In3SbTe2 (IST) [I4/mmm] / r2SCAN / V/N: 29 Å3/atom
Si3C [C2/m] / PET-MAD-S 1.6 (machine-learned potential) / V/N: 15 Å3/atom